amorphous HfO$_2$ with 6.7 OH/nm², reaction O-H* + HfCpCl3 → O-HfCl3* + CpH (HfCpCl3 = trichloro(cyclopentadienyl)hafnium) at a full inhibitor layer of acetylacetone (enol) (bound by Hacac + OH* → C5H7O2* + H2O; 3.3 per nm²), less one molecule per cell,, 10 Pa gas pressure, 1.19 nm² cell by transition-state theory on r2SCAN+rVV10 (remark: not checked against measurements; one patch of a glass that a learned potential made; with estimated vibrations) -> log10 A (s⁻¹), reaction from the adsorbed state, 250 °C 12.0, decadic logarithm of the rate coefficient in s⁻¹ for reaction out of the adsorbed state at 250 °C 0.0
bare TiN(100), reaction [C4H3S]* + Mo(CO)6 → [C4H3S]Mo(CO)5* + CO at a full inhibitor layer of thiophene (bound by thiophene → C4H3S* + ½ H2; 3.9 per nm²), 1.78 nm² cell, gas at 10 Pa by transition-state theory on rev-vdW-DF2//r2SCAN+rVV10 (remark: not checked against measurements; with estimated vibrations) -> base-10 logarithm of the reactive sticking coefficient, 250 °C -14.5
amorphous SiO2 with 4.1 OH per nm², reaction O-H* + Ru(acac)3 → O-Ru(acac)2* + Hacac (Ru(acac)3 = tris(acetylacetonato)ruthenium) at a full inhibitor layer of acetic acid (bound by AcOH + OH* → C2H3O2* + H2O; 3.4 per nm²), less one molecule per cell,, 1.45 nm² cell, gas at 10 Pa by transition-state theory on optB88-vdW//r2SCAN+rVV10 (remark: not checked against measurements; one patch of a glass that a learned potential made; the slab has a lower form; with estimated vibrations) -> log10 of the first-order rate constant for desorption of the gaseous product in s⁻¹ at 250 °C 13.0